Task: estimate the r2SCAN result for an O atom (bonded to 2 In and 2 Zn; 2.96 Å from the defect) at interstitial H (charge -1; as a hydroxyl; nearest metals Ga at 2.6 Å, Ga at 2.7 Å, Zn at 2.8 Å, In at 2.9 Å and In at 3.0 Å) in a-InGaZnO4 at a low density of 5.53 g/cm³ (remark: such values missed their lab check; a learned potential made the glass; metals trap two of the electrons, and in HSE06 such forms are almost never as stable as charge +1; includes a lasting rearrangement of the glass).
Answer: nuclear quadrupole coupling constant C_Q of ¹⁷O 2.35 MHz and EFG asymmetry parameter η 0.75